We ran r²SCAN+rVV10 on a rearranged form of fluorinated α-Al2O3(1-102), with terminal F and bridging F, after replacing 0.8 O per nm² by 2 F each (1.22 nm² cell) (remark: a rebuilt layer, which a real surface needn't reach; from a provisional projection) and found that its average ICOHP per intact back bond to F or O prior to modification, for surface Al subsequently coordinated by 1 added F is -5.13 eV and its mean ICOHP of the unbroken Al–F and Al–O backbonds after surface modification (surface Al bound to 1 of the added F atoms) is -4.70 eV.